crystal & symmetry & method & remark & Au₃In–Ag₃In mixing energy (I4/mmm endmembers as reference) [meV atom⁻¹] \\
\hline
AgAu2In & F222 & r2SCAN & doubtful: it includes the strain energy of another functional's geometry & -43.63 \\